DFT results

RuCl3 adspecies on the Al termination of RuAl(100) was studied in rev-vdW-DF2 (remark: this method missed its lab check; a bond is so stretched that an adsorbate may be little more than its pieces; some starts fell apart, so it may be short-lived), where its ΔE_ads (negative for stable adsorption) equals -5.93 eV and its E_f [reference phases: Ru(s), HCl(g), H2(g)] equals -3.20 eV.
TiI4 adsorbed on the hydroxylated monoclinic ZrO2 (-111) surface (4.5 bridging OH/nm²) (coverage 0.75 per nm², intact) was studied in HSE06-D3//r²SCAN+rVV10 (remark: not checked against measurements; a bond of the surface opens), where its binding energy to the surface (negative if bound) equals -3.55 eV.
NH3 on Si(111) terminated by one Cl atom per surface Si atom (coverage 0.87 per nm², intact) was studied in ωB97M-V//r²SCAN+rVV10 (remark: not checked against measurements), where its binding energy to the surface (negative if bound) equals -0.13 eV.
Within RPBE//rev-vdW-DF2, the RhH(CO)4 adsorbate on Rh(111) (remark: the same calculation in rev-vdW-DF2 missed its lab check; a bond is so stretched that an adsorbate may be little more than its pieces; some starts fell apart, so it may be short-lived) is found to have a ΔE_ads (negative for stable adsorption) of -2.00 eV and a formation energy referenced to solid Rh and gas-phase CH4, H2O and H2 of 6.67 eV.
Within RPBE//rev-vdW-DF2, adsorbed H2 on Ru(0001) with preadsorbed CH3 at 6.9 per nm² (1.02 nm² cell) (remark: the same calculation in rev-vdW-DF2 missed its lab check on clean surfaces) is found to have a ΔE_ads (negative for stable adsorption) of -0.10 eV.
GaMe3 adsorbed on dried amorphous SiO2, with strained, exposed Si and 1.4 free OH per nm² (coverage 0.69 per nm², intact) was studied in HSE06-D3//r²SCAN+rVV10 (remark: the same calculation in r2SCAN+rVV10 missed its lab check; one small patch, and a learned potential made the glass; the surface is metastable, as it has a lower form; at best metastable, as a reacted form is lower in r2SCAN+rVV10), where its binding energy to the surface (negative if bound) equals -0.78 eV.
SO2 adsorbed on bare Cu(111) (coverage 1.14 per nm², intact) was studied in vdW-DF2 (remark: the same calculation in r2SCAN+rVV10 missed its lab check), where its binding energy to the surface (negative if bound) equals -0.51 eV.
AlCl2I adsorbed on Al-terminated γ-TiAl(110) was studied in RPBE//rev-vdW-DF2 (remark: the same calculation in rev-vdW-DF2 missed its lab check; some starts fell apart, so it may be short-lived), where its ΔE_ads (negative for stable adsorption) equals -1.25 eV and its formation energy referenced to solid Al and gas-phase HCl, HI and H2 equals -4.06 eV.
Within RPBE-D3//r²SCAN+rVV10, PH3 adsorbed on bare α-MoO3(010) (coverage 0.77 per nm², intact) (remark: not checked against measurements) is found to have a binding energy to the surface (negative if bound) of -0.33 eV.
Within rev-vdW-DF2//r²SCAN+rVV10, SiMe3(NHSiMe3) adsorbed on diamond(100)-(2×1), with one H on each dimer atom (coverage 0.99 per nm², intact) (remark: not checked against measurements) is found to have a binding energy to the surface (negative if bound) of -0.50 eV.
SiMe3(NEt2) adsorbed on bare RuO2(110) (coverage 0.85 per nm², intact) was studied in vdW-DF2 (remark: the same calculation in r2SCAN+rVV10 missed its lab check; at best metastable, as a reacted form is lower in r2SCAN+rVV10), where its binding energy to the surface (negative if bound) equals -1.22 eV.
Within r²SCAN+rVV10, (3-dimethylaminopropyl)dimethylindium adsorbed on bare wurtzite ZnO(10-10) (coverage 0.75 per nm², intact) (remark: not checked against measurements; partly dissociated, with a bond stretched by over 18%) is found to have a binding energy to the surface (negative if bound) of -2.41 eV.
Within rev-vdW-DF2, Al(C2H5)2(acac) adsorbed on Al-terminated θ-CuAl2(001) (acac: acetylacetonate) (remark: this method missed its lab check) is found to have a ΔE_ads (negative for stable adsorption) of -2.01 eV and a formation energy referenced to solid Al and gas-phase CH4, H2O and H2 of 4.22 eV.
Within r²SCAN+rVV10 in VASP, benzotriazole adsorbed on bare CoSi2(111), ending in a Si-Co-Si trilayer (coverage 0.91 per nm², intact) (remark: not checked against measurements) is found to have a binding energy to the surface (negative if bound) of -1.55 eV.
Within r²SCAN+rVV10//rev-vdW-DF2, HiPr-amd adsorbed on Ni-terminated δ-Ni2Si(100) (axes b < a < c) (HiPr-amd: N,N'-diisopropylacetamidine) (remark: the same calculation in rev-vdW-DF2 missed its lab check) is found to have a ΔE_ads (negative for stable adsorption) of -2.28 eV and a formation energy (gas-phase references: CH4, NH3, H2) of 5.32 eV.
HBr adsorbed on the fluorinated m-HfO2(-111) surface with a surface F density of 18.3 nm⁻² (coverage 0.76 per nm², intact) was studied in r²SCAN+rVV10 (remark: not checked against measurements; the surface is metastable, as it has a lower form), where its binding energy to the surface (negative if bound) equals -0.37 eV.